## InScAl$_2$N$_4$ (P3m1, trigonal)
GGA-PBE results
m$_e$*: 0.28 m₀

## GeZrO$_4$ (P$\bar{4}$m2, tetragonal)
GGA-PBEsol results
m$_e$*: 0.26 m₀

## PZT 50/50 (Pmm2, orthorhombic), Pmm2 starting configuration
GGA-PBEsol results
remark: doubtful
m$_e$*: 1.04 m₀

## Na2TaNbO6 (Pmm2), at 6 GPa
LAK results
remark: doubtful
m$_e$*: 0.48 m₀